Calculated properties

orthorhombic Pb₂Pt₃Se₂ [Pmmn, No. 59]
functional: r2SCAN+rVV10
energy of formation: -0.4 eV/atom

monoclinic AsSe₅TcW₂ [Cm, No. 8]
functional: optB86b-vdW
energy of formation: -0.4 eV/atom

hexagonal PPdY [P6₃/mmc, No. 194]
functional: r2SCAN
energy of formation: -1.4 eV/atom

tetragonal Ba₃S₄Te₃Zr₂ [I4/mmm, No. 139]
functional: r2SCAN+rVV10
energy of formation: -2.0 eV/atom

trigonal As₂Ge₂MgSe₂ [P3̄m1, No. 164]
functional: r2SCAN+rVV10
energy of formation: -0.5 eV/atom

Sr3NiO4 [Immm]
functional: r2SCAN+U+rVV10
energy of formation: -2.5 eV/atom

monoclinic Te₃Ti [P2₁/m, No. 11], non-spin-polarized
functional: r2SCAN+rVV10
energy of formation: -0.6 eV/atom

rhombohedral Cr₂MgO₇ [R3̄, No. 148]
functional: r2SCAN+rVV10
energy of formation: -2.0 eV/atom

monoclinic BaSi₇ [C2/m, No. 12]
functional: r2SCAN+rVV10
energy of formation: -0.1 eV/atom

rhombohedral B₂Mg₂Pd [R3̄m, No. 166]
functional: r2SCAN
energy of formation: -0.3 eV/atom

rhombohedral NP₃Se₃ [R3, No. 146]
functional: r2SCAN+rVV10
energy of formation: 0.0 eV/atom

rhombohedral BiNaO₆Te₂ [R3, No. 146]
functional: r2SCAN
energy of formation: -1.2 eV/atom

monoclinic ordered NaBr₀.₅Cl₂.₅ [C2/m, No. 12]
functional: r2SCAN+rVV10
energy of formation: -1.1 eV/atom

orthorhombic SbTe₅Th₂ [Amm2, No. 38]
functional: PBEsol
energy of formation: -0.9 eV/atom

LaRuSi3 [I4mm]
functional: r2SCAN
energy of formation: -0.7 eV/atom

cubic Bi₃Sr [Pm3̄m, No. 221]
functional: r2SCAN
energy of formation: -0.5 eV/atom